Formula & Symmetry & Case & Theory & Remark & Result \\
\hline
MnP-type nickel germanide & - & - & PBEsol+DMFT & - & largest lasting moment of a d shell in the paramagnet 0.026 μB; largest instantaneous moment of a d shell 0.985 μB; mass enhancement of the quasiparticles 1.157 \\
HfWTi2Si4 & Pmm2 & - & DFT-r2SCAN & - & energy of formation -0.32 eV/atom \\
ScZr$_{4}$TiGe$_{4}$ & P4/m, No. 83 & - & optB86b-vdW & - & density of states within about 0.2 eV of the Fermi level 0.976 states/eV per atom \\
La2TaN3O & Immm & - & DFT (LDA) & - & volume 14.3 Å³/atom \\
C$_{12}$H$_{12}$N$_{2}$Te$_{2}$ & P$\bar{1}$, No. 2 & +1.2% [001] uniaxial strain & r²SCAN+D3(BJ) & - & lattice constant a 6.736 Å; lattice constant b 7.463 Å; lattice constant c 7.758 Å; density 2.304 g/cm³; mean distance to the nearest neighbour 1.218 Å; shortest distance from H to its first shell of neighbours 1.081 Å \\
CoNi$_{2}$Cu$_{2}$ & Imm2, No. 44 & - & MACE-MPA-0 (machine-learned potential) & - & shear modulus (Hill average) 75.42 GPa; Young's modulus (Hill average) 196.5 GPa; Poisson's ratio (Hill average) 0.303; longitudinal speed of sound in a polycrystal 5.476 km/s; transverse speed of sound in a polycrystal 2.912 km/s; elastic Debye temperature 431.3 K \\
Sn$_{2}$In$_{2}$Te$_{5}$ & P$\bar{3}$m1, No. 164 & - & r²SCAN+rVV10 & - & density 6.422 g/cm³; mean distance to the nearest neighbour 3.014 Å; lattice constant a 4.351 Å; lattice constant c 17.43 Å; mean distance from the In site to its 6 nearest neighbours 3.046 Å \\
LaWO$_{4}$ & Cmmm, No. 65 & - & DFT (LDA) & - & volume 13.9 Å³/atom \\
TiS2 & P42/nmc & - & DFT (LDA) & - & shear modulus (Hill average) 12.86 GPa; Young's modulus (Hill average) 33.46 GPa; elastic constant C11 72.31 GPa; elastic constant C12 11.44 GPa; elastic constant C13 14.82 GPa \\
Mo$_{3}$S$_{4}$Te$_{2}$ & P3m1, No. 156 & under biaxial strain of -3% in the (0001) plane & vdW-DF3-opt2 & - & calculated band gap 0.00 eV \\
Ag3Mn3VS8 & R-3m & - & DFT-r2SCAN & - & energy of formation -0.71 eV/atom \\
TaNbPd$_{6}$ & P2$_{1}$/m, No. 11 & at 8 GPa & DFT-PBEsol & - & volume 14.5 Å³/atom \\
Sr$_{3}$Al$_{3}$Si$_{2}$SbO$_{14}$ & P321, No. 150 & - & CHGNet 0.3.0+D3(BJ) (machine-learned potential) & - & volume 12.8 Å³/atom \\
CsCuIrCl$_{6}$ & P312, No. 149 & - & DFT-HSE06 & doubtful: it includes the strain energy of another functional's geometry & energy of formation -0.94 eV/atom \\
LaInHgS3 & Cmcm & - & r²SCANh & - & calculated smallest direct gap 1.597 eV \\
Mo2In2C & P63/mmc & +1% biaxial strain in the (0001) plane & DFT (LDA) & - & density of states within about 0.2 eV of the Fermi level 0.558 states/eV per atom \\
Gd$_{2}$AgZn & P4/mmm, No. 123 & under biaxial strain of -1% in the (001) plane & DFT-PBEsol & - & lattice constant a 3.550 Å; lattice constant c 7.170 Å; density 8.964 g/cm³; mean distance to the nearest neighbour 3.068 Å; shortest distance from Zn to its first shell of neighbours 3.052 Å; longest distance from Zn to its first shell of neighbours 3.052 Å \\
Mn2Rh3Ge & P-3m1 & at 6 GPa & r²SCAN+SOC & - & density of states within about 0.2 eV of the Fermi level 0.245 states/eV per atom; largest spin moment on one atom 3.852 μB; largest orbital moment on one atom, in size 0.013 μB \\
CsHg$_{2}$AlTe$_{4}$ & I222, No. 23 & - & TM & - & calculated smallest direct gap 1.242 eV \\
SrAu$_{4}$As$_{4}$ & I4/m, No. 87 & - & PET-MAD-S 1.6 (machine-learned potential) & - & elastic constant C11 103.7 GPa; elastic constant C12 45.92 GPa; elastic constant C13 44.90 GPa; elastic constant C33 136.7 GPa; elastic constant C44 13.00 GPa \\
GaAl$_{2}$BSb$_{4}$ & Imm2, No. 44 & - & DFT-r2SCAN & - & density of states within about 0.2 eV of the Fermi level 0.400 states/eV per atom \\
Y$_{2}$Ni$_{3}$ & Cmce, No. 64 & - & DFT-r2SCAN & - & density of states within about 0.2 eV of the Fermi level 0.686 states/eV per atom; shear modulus (Hill average) 26.72 GPa; Young's modulus (Hill average) 73.95 GPa; Poisson's ratio (Hill average) 0.384; longitudinal speed of sound in a polycrystal 4.568 km/s; transverse speed of sound in a polycrystal 1.983 km/s \\
Zr$_{4}$S$_{2}$Se$_{5}$Te & P3m1, No. 156 & under biaxial strain of -0.75% in the (0001) plane & HSE06+D3(BJ) & - & calculated band gap 0.00 eV \\
SnCdZnSe$_{3}$ & Imm2, No. 44 & - & HLE17 & - & mean electron mass 0.42 m_e \\